At the scalar-relativistic MP2 level, an isolated neutral H–Sr atom pair (state: lowest found, energy reference: free atoms) (remark: not checked against measurements) shows an interaction energy ΔE_int at 0.6 Å of 66.02 eV, an interaction energy ΔE_int at 0.7 Å of 41.40 eV, an interaction energy ΔE_int at 0.9 Å of 18.24 eV, an interaction energy ΔE_int at 1 Å of 12.31 eV, an interaction energy ΔE_int at 1.1 Å of 8.297 eV and an interaction energy ΔE_int at 1.2 Å of 5.457 eV.
At the scalar-relativistic ωB97M-V level, an isolated neutral Te–La atom pair (state: lowest found, energy reference: free atoms) (remark: not checked against measurements) shows an interaction energy ΔE_int at 0.35 Å of 10421.9 eV, an interaction energy ΔE_int at 0.4 Å of 7235.1 eV, an interaction energy ΔE_int at 0.45 Å of 5172.9 eV, an interaction energy ΔE_int at 0.5 Å of 3774.1 eV, an interaction energy ΔE_int at 0.6 Å of 2066.6 eV and an interaction energy ΔE_int at 0.7 Å of 1245.3 eV.
At the scalar-relativistic ωB97M-V level, an isolated neutral Be–Ca atom pair (state: lowest found, energy reference: free atoms) (remark: not checked against measurements) shows an interaction energy ΔE_int at 2.2 Å of 1.653 eV, an interaction energy ΔE_int at 2.4 Å of 1.100 eV, an interaction energy ΔE_int at 2.6 Å of 0.560 eV and an interaction energy ΔE_int at 2.8 Å of 0.252 eV.
According to scalar-relativistic LDA, an isolated neutral Al–Ta atom pair (state: lowest found, energy reference: free atoms) (remark: not checked against measurements; lacks spin-orbit coupling, which matters here) has an interaction energy ΔE_int at 0.9 Å of 172.2 eV, an interaction energy ΔE_int at 1 Å of 111.6 eV, an interaction energy ΔE_int at 1.1 Å of 71.34 eV, an interaction energy ΔE_int at 1.2 Å of 45.73 eV, an interaction energy ΔE_int at 1.3 Å of 29.47 eV and an interaction energy ΔE_int at 1.4 Å of 18.89 eV.